1. ordered CdS0.8Se0.2(11-20) slab (R3m), 8.3 Å thick film: PET-OMat-S (machine-learned potential) surface energy σ 0.32 J m-2
2. CuAu-type BiNa(110) slab, 12.0 Å thick film: PET-OMat-S (machine-learned potential) surface energy σ 0.27 J m-2
3. AgLi(10-10) slab (R-3m), 6.8 Å thick film: PET-OMAD-S (machine-learned potential) surface energy σ 0.74 J m-2
4. FeB-type TiSi(001) slab (Pnma), 12.4 Å thick film: PET-OMAD-S (machine-learned potential) surface energy σ 2.49 J m-2
5. BaCO3(001) slab (Pnma), 13.3 Å thick film: MACE-MPA-0+D3(BJ) (machine-learned potential) surface energy σ 0.74 J m-2
6. BaCoNiAs2 (I-4m2), (100) surface, 4.0 Å film: DFT (LDA) (remark: doubtful: it includes the strain energy of another functional's geometry) surface energy σ 1.13 J m-2
7. NiPtSi(100) slab (I-4m2), 3.9 Å thick film: DFT-r2SCAN (remark: doubtful: it includes the strain energy of another functional's geometry) surface energy σ 1.72 J m-2
8. rock-salt HfC(001) slab (Fm-3m), 11.6 Å thick film: rVV10 (remark: doubtful: it includes the strain energy of another functional's geometry) surface energy σ 1.96 J m-2 [observed: HfC (phase not stated): mean surface energy 1.825 J/m² (1773 K, multiphase equilibrium)]